At the DD-PBE0 on HSE06 geometries level, a vacancy of Ga in wurtzite GaN [P63mc] (charge -1, spin 1, about Cs symmetry, nucleus: Ga with 4 N at 1.86 to 1.98 Å, 3.85 Å from the atom with the most spin, mean of 2 alike) (remark: the isotropic part lacks core polarization) shows an isotropic ⁶⁹Ga hyperfine coupling a of -5.91 MHz and an axial ⁶⁹Ga hyperfine coupling b (A∥ = a + 2b) of 0.42 MHz.
At the r2SCAN on HSE06 geometries level, P_O in beta-gallium oxide [#12] (charge 0, spin 1/2, on the O site with 3 Ga at a mean 1.91 Å, about Cs symmetry, nucleus: Ga with 4 O at 1.84 to 1.87 Å, 3.06 Å from the atom with the most spin, mean of 2 alike) (remark: this charge is never the stable one; the isotropic part lacks core polarization; in a test radical the isotropic part was over 25% off the all-electron value) shows an isotropic ⁶⁹Ga hyperfine coupling a of -29.9 MHz and an axial ⁶⁹Ga hyperfine coupling b (A∥ = a + 2b) of 1.10 MHz.
At the r2SCAN on HSE06 geometries level, Mg_Zn–Vac_Zn in IGZO (InGaZnO4) [#10] (Ga and Zn ordered in rows, charge -1, spin 1/2, about C1 symmetry, nucleus: Ga with 4 O at 1.82 to 1.89 Å, 2.39 Å from the atom with the most spin) (remark: this charge is never the stable one; the isotropic part lacks core polarization; in a test radical the isotropic part was over 25% off the all-electron value) shows an isotropic ⁶⁹Ga hyperfine coupling a of -54.2 MHz and an axial ⁶⁹Ga hyperfine coupling b (A∥ = a + 2b) of 0.99 MHz.